Simulation summary

Within PBE, NiAs-type PdSb (starting from the P63/mmc structure) is found to have a formation energy of -0.43 eV per atom. Within PBEsol, TiPtAl2 in Fm-3m (on the lattice of TiNiAl2) is found to have a density of states within about 0.2 eV of the Fermi level of 0.581 states/eV per atom, a mean Fermi velocity of 3.063 10⁵ m/s, a spin polarisation near the Fermi level of 79.51 % and a largest spin moment on one atom of 1.968 μB. BeHgZn2Te4 in Pmm2 (29% unlike-species pairs, Pmm2 ordering) was studied in PET-OMat-S+D3(BJ) (machine-learned potential), where its volume equals 28.0 Å³ per atom. Within r2SCAN, Ag3As in Pmm2 ((001) in-plane biaxial strain of +2%, no out-of-plane cell relaxation) is found to have a density of states within about 0.2 eV of the Fermi level of 0.296 states/eV per atom, a mean Fermi velocity of 7.480 10⁵ m/s, an energy relative to the unstrained cell of 8.471 meV/atom and a mean in-plane stress, positive in tension of 3.633 GPa.